## Si, Sc at an interstitial site, charge +1, spin 1, about C3v symmetry, nucleus: Si with 4 Si at 2.32 to 2.35 Å, 4.83 Å from the atom with the most spin, mean of 3 alike
HSE06 results
remark: the ground state is unsure; the isotropic part lacks core polarization
A_iso(²⁹Si): -9.06 MHz
silicon-29 dipolar hyperfine coupling constant (A∥ − A_iso)/2: 0.23 MHz

## alpha-quartz SiO2 in P3221, interstitial Cu, charge +2, spin 1/2, about C1 symmetry, nucleus: Si with 4 O at 1.57 to 1.69 Å, 2.76 Å from the atom with the most spin, the higher in isotropic coupling's size of 2 such
HSE06 results
remark: the isotropic part lacks core polarization
A_iso(²⁹Si): 3.87 MHz
silicon-29 dipolar hyperfine coupling constant (A∥ − A_iso)/2: -0.50 MHz

## 4H-SiC, Cu replacing Si, 4H polytype, charge -2, spin 1/2, on the hexagonal site of Si, about Cs symmetry, nucleus: Si with 4 C at 1.81 to 1.91 Å, 3.08 Å from the atom with the most spin, mean of 2 alike
DD-PBE0 on HSE06 geometries results
remark: the isotropic part lacks core polarization
A_iso(²⁹Si): -7.35 MHz
silicon-29 dipolar hyperfine coupling constant (A∥ − A_iso)/2: -0.91 MHz

## sinoite (Si2N2O), pair made of an O vacancy defect and an O vacancy defect, charge +1, spin 1/2, about Cs symmetry, nucleus: Si with 1 O at 1.63 Å and 3 N at 1.72 to 1.75 Å, 2.99 Å from the atom with the most spin, mean of 2 alike
HSE06 results
remark: this charge is never the stable one; the isotropic part lacks core polarization
A_iso(²⁹Si): -7.56 MHz
silicon-29 dipolar hyperfine coupling constant (A∥ − A_iso)/2: -0.90 MHz

## beta-Si3N4, Au at an interstitial site, charge 0, spin 1/2, about C3h symmetry, nucleus: Si with 4 N at 1.72 to 1.75 Å, 3.09 Å from the atom with the most spin, mean of 6 alike
PBEsol on HSE06 geometries results
remark: the isotropic part lacks core polarization
A_iso(²⁹Si): -1.28 MHz
silicon-29 dipolar hyperfine coupling constant (A∥ − A_iso)/2: -0.62 MHz